SrGaUO$_{5}$ in C2/c was studied in r2SCAN+U, where its average volume per atom equals 15.4 Å^3/atom.
SrAg$_{2}$AsS$_{4}$ in I222 was studied in r2SCAN, where its EFG V$_{zz}$ (As) equals 1.37 ×10²¹ V/m², its η$_{Q}$(As) equals 0.61, its abs(C$_{Q}$) for As equals 10.3 MHz, its highest As NQR frequency equals 5.45 MHz, its EFG V$_{zz}$ (S) equals 13.7 ×10²¹ V/m² and its η$_{Q}$(S) equals 0.59.
MgCu2-type HfMo$_{2}$ was studied in r2SCAN, where its reflectivity at 450 nm equals 63 %, its reflectivity at 550 nm equals 65 %, its reflectivity at 633 nm equals 64 % and its reflectivity at 650 nm equals 64 %.
Mg$_{3}$Ru$_{2}$ in P4$_{1}$32 was studied in r2SCAN, where its reflectivity at 450 nm equals 60 %, its reflectivity at 550 nm equals 58 %, its reflectivity at 633 nm equals 56 % and its reflectivity at 650 nm equals 57 %.
MgMnCrS$_{4}$ in C2/c was studied in r2SCAN, where its bandgap pressure coefficient α$_{P}$ equals -24.7 meV/GPa, its calculated bandgap volume deformation potential α$_{V}$ equals 1.96 eV, its calculated volume deformation potential of the minimum direct band gap equals 1.85 eV, its d ln M/d ln V equals 0.35 and its bulk modulus of elasticity equals 79.2 GPa.
La$_{2}$CuZn$_{2}$ in C2/m was studied in r2SCAN, where its mean net atomic charge of La from Bader analysis equals 1.16 e, its mean net atomic charge of Cu from Bader analysis equals -0.75 e and its mean net atomic charge of Zn from Bader analysis equals -0.79 e.
Within r2SCAN+U, PaPuMoO$_{6}$ in P$\bar{3}$1c is found to have a size of the spin moment per plutonium atom with spin-orbit interaction included of 3.57 μ_B, a size of the spin moment per molybdenum atom with spin-orbit interaction included of 1.66 μ_B and a net μ$_{spin}$ (SOC) of 6.83 μB per formula unit.
SbOF$_{3}$ in P$\bar{1}$ was studied in r2SCAN+rVV10, where its distance to the convex hull equals 33 meV atom⁻¹, its cohesive energy equals 3.81 eV per atom, its ρ$_{calc}$ equals 4.23 g/cm3 and its formation energy with SOC equals -2.138 eV per atom.
TiC2N6H12F6 in C2/m was studied in r2SCAN+rVV10, where its titanium 3d occupation number per atom equals 1.7, its DOS-weighted average of E − E$_{VBM}$ over occupied Ti 3d states equals -4.69 eV, its carbon 2p occupation number per atom equals 1.8, its DOS-weighted average of E − E$_{VBM}$ over occupied C 2p states equals -6.14 eV, its nitrogen 2p occupation number per atom equals 4.2 and its DOS-weighted average of E − E$_{VBM}$ over occupied N 2p states equals -4.89 eV.
Within r2SCAN, ScMgHfZr$_{3}$ in P2$_{1}$/m is found to have a minimum Mg–Mg interatomic distance of 3.02 Å, a minimum Hf–Zr interatomic distance of 3.07 Å and a minimum Sc–Mg interatomic distance of 3.17 Å.
Within r2SCAN, Ag$_{3}$AuF$_{12}$ in P$\bar{1}$ is found to have a bulk resistivity times mean free path along the axis where the product is largest of 722 ×10⁻¹⁶ Ω m² and a spin polarisation of the current of 59 %.
Within r2SCAN, Sr$_{3}$RhCmO$_{6}$ in R$\bar{3}$c is found to have a conduction-band density-of-states effective mass of 13 m0, a conduction band effective density of states N$_{c}$ at 300 K of 1.1e+21 cm^-3, an energy distance to the next-lowest conduction band with the same spin orientation of 0.00 eV, an effective hole mass of 3.4 m0, a hole density-of-states effective mass of 3.0 m0 and a VB effective density of states at 300 K of 1.3e+20 cm^-3.